First-principles data

* aqueous-phase scission of the germanium–tin bond in GeH2(OH)-SnH3 (a molecular model for GeSn) by HF, with 3 extra explicit water molecules and 1 M etchant, via an associative route: r2SCAN-D4/SMD//B3LYP-D4 (remark: this method missed its lab check) Gibbs energy of the reactant complex relative to the separated reactants (25 °C) 13.0 kJ/mol, Gibbs energy of the first transition state relative to the separated reactants (Ge-F forms and 4 H transfers, 25 °C) 53.3 kJ/mol, Gibbs energy of the first intermediate relative to the separated reactants (adduct, 25 °C) 12.6 kJ/mol, Gibbs energy of the second transition state relative to the separated reactants (Ge-Sn breaks and H transfer, 25 °C) 95.6 kJ/mol, Gibbs energy of the second intermediate relative to the separated reactants (with the bond broken and a new group on the center, 25 °C) 86.0 kJ/mol, Gibbs energy of the third transition state relative to the separated reactants (H transfer, 25 °C) 100.8 kJ/mol